First-principles data

Q: What does DFT-PBEsol give for tetragonal TiTaWAl in P4mm, tetragonal?
A: The bulk modulus is 177 GPa.